Calculated properties

transition-state theory on rev-vdW-DF2//r²SCAN+rVV10 gives the reaction O-H* + HfCl4 → O-HfCl3* + HCl at a full inhibitor layer of butanethiol (bound by BuSH + OH* → C4H9S* + H2O; 3.1 per nm²) on amorphous Ta2O5 with 4.7 OH per nm² (1.27 nm² cell, gas at 10 Pa) (remark: not checked against measurements; an unconfirmed saddle; one patch of a glass that a learned potential made; the slab has a lower form; with estimated vibrations) an Arrhenius activation energy Ea with the adsorbed state as initial state, T = 250 °C of 0.71 eV, a log10 of the first-order rate constant for reaction of the adsorbed species, in s⁻¹, at 250 °C of 6.3 and a log10 γ (γ = reaction probability per collision) at 250 °C of -0.3.

transition-state theory on ωB97M-V//r²SCAN+rVV10 gives the reaction Mo(CO)6 → Mo(CO)5* + CO at a full inhibitor layer of bis(dimethylamino)dimethylsilane (bound by SiMe2(NMe2)2 + H* → SiC4H12N* + C2H7N; 2.1 per nm²), less one molecule per cell, on amorphous SiO2 surface with an OH density of 4.1 nm⁻² (1.45 nm² cell, gas at 10 Pa) (remark: not checked against measurements; one patch of a glass that a learned potential made; the reference layer relaxed to a lower form; the slab has a lower form; with estimated vibrations) an Arrhenius activation energy Ea with the adsorbed state as initial state, T = 250 °C of 1.28 eV, a log10 of the first-order rate constant for reaction of the adsorbed species, in s⁻¹, at 250 °C of 0.5, a log kb (base 10, backward reaction, s⁻¹) at 250 °C of 10.4, an Arrhenius-form activation energy for release of the gaseous product from the surface at 250 °C of 0.11 eV, a log10 of the rate coefficient for desorption of the gaseous product in s⁻¹ at 250 °C of 12.4 and a log10 γ (γ = reaction probability per collision) at 250 °C of -10.7.

transition-state theory on rev-vdW-DF2//r²SCAN+rVV10 predicts that the reaction [C5H7O2]* + WCl5 → Cl* + [C5H7O2]WCl4* at a full inhibitor layer of acetylacetone (enol) (bound by Hacac → C5H7O2* + ½ H2; 3.4 per nm²) on pristine (100) surface of TiN (1.78 nm² cell, gas at 10 Pa) (remark: not checked against measurements; each molecule is taken to wait as the bound ion; the adsorbed precursor is ionized, so this holds only at about one per cell; with estimated vibrations) has an Arrhenius activation energy Ea with the adsorbed state as initial state, T = 400 °C of 2.24 eV, a log10 of the first-order rate constant for reaction of the adsorbed species, in s⁻¹, at 400 °C of -6.2 and a log10(r_fwd / s⁻¹) per site at 400 °C, reverse reaction neglected of -9.7.

transition-state theory on rev-vdW-DF2//r²SCAN+rVV10 predicts that the reaction C4H12NOSi* + H2O → C4H13NOSi + OH* at a full inhibitor layer of bis(dimethylamino)dimethylsilane (bound by SiMe2(NMe2)2 + H* → SiC4H12N* + C2H7N; 1.8 per nm²) on amorphous Al2O3 surface with an OH density of 7.2 nm⁻² (1.11 nm² cell, gas at 10 Pa) (remark: r2SCAN+rVV10 missed its lab check on layers' densities and losses; one patch of a glass that a learned potential made; the slab has a lower form) has an Arrhenius activation energy Ea with the adsorbed state as initial state, T = 250 °C of 1.06 eV, a log10 of the first-order rate constant for reaction of the adsorbed species, in s⁻¹, at 250 °C of 2.7 and a log10 γ (γ = reaction probability per collision) at 250 °C of -8.6.